Simulation summary

According to r2SCAN on r2SCAN+rVV10 geometries, a surface Ru atom (bonded to 9 Ru, and to C of the adsorbate; 1.2 Å below the adsorbate-free surface's top heavy atom) beside reacted Hf(MeCp)2Me(OMe) (split into C13H17HfO (on O) and CH3 (on Ru)) on Ru(0001), with a quarter layer of O in hcp hollows (2×2) (coverage 0.57 per nm²) (remark: other products may be lower) has a ground-state QTAIM charge of Ru of 0.13 e and an atoms-in-molecules (AIM) charge on Ru with the core vacancy present and its charge counted of -0.21 e.